Calculated properties

1. PbCu3O4 [Pm-3n, No. 223]: r2SCAN+U shear modulus 42 GPa, Young's modulus 114 GPa